First-principles data

stannite CZGSe, biaxially strained by +3% in the (001) plane, cell otherwise fixed
functional: MACE-MPA-0 (machine-learned potential)
total energy per atom referenced to zero strain: 14.97 meV/atom
average in-plane stress (tensile positive): 3.298 GPa

GeSi$_5$N$_8$ (space group Pm), biaxially strained by -3.6% in the (001) plane, cell otherwise fixed
functional: MACE-MPA-0+D3(BJ) (machine-learned potential)
total energy per atom referenced to zero strain: 52.28 meV/atom
average in-plane stress (tensile positive): -23.17 GPa

SnGeO$_4$ (space group P2$_1$/c), (100)-plane biaxial strain: +1.5%
functional: rigid-ion Morse (force field)
total energy per atom referenced to zero strain: 6.506 meV/atom
average in-plane stress (tensile positive): 6.382 GPa

B1 silver(I) chloride, (110)-plane biaxial strain: +3%
functional: RPBE
total energy per atom referenced to zero strain: 4.427 meV/atom
average in-plane stress (tensile positive): 0.885 GPa

Ga$_3$N$_2$Sb (space group P3m1), (0001)-plane biaxial strain: +1.5%
functional: r2SCAN+rVV10
total energy per atom referenced to zero strain: 5.843 meV/atom
average in-plane stress (tensile positive): 3.840 GPa

PdAu (space group R-3m), +2.4% biaxial strain in the (0001) plane
functional: r2SCAN
remark: doubtful
total energy per atom referenced to zero strain: 12.26 meV/atom

In$_3$AlO$_6$ (space group R3), (0001)-plane biaxial strain: +1.6%
functional: rev-vdW-DF2
total energy per atom referenced to zero strain: 6.195 meV/atom
average in-plane stress (tensile positive): 5.579 GPa

Sb$_4$SSe$_2$Te$_3$ (space group Cm), (001)-plane biaxial strain: -2%
functional: PBE+D3(BJ)
total energy per atom referenced to zero strain: 5.013 meV/atom
average in-plane stress (tensile positive): -1.442 GPa

AgKTe (space group P4/nmm), uniaxial [100] strain of +1%
functional: PBE
total energy per atom referenced to zero strain: 0.328 meV/atom
uniaxial tensile stress (negative in compression): 0.349 GPa

Ag2PdO2 (space group Immm), +2.25% shear strain between [010] and [001]
functional: AM05
total energy per atom referenced to zero strain: -0.095 meV/atom
shear component of the stress tensor: -0.094 GPa

AlBN$_2$ (space group P3m1), (0001)-plane biaxial strain: -1.5%
functional: PBE
total energy per atom referenced to zero strain: 7.119 meV/atom
average in-plane stress (tensile positive): -9.151 GPa

Sr2ZnBi2 (space group Ibam), +1.2% uniaxial strain along [001]
functional: r2SCAN
total energy per atom referenced to zero strain: 0.736 meV/atom
uniaxial tensile stress (negative in compression): 0.634 GPa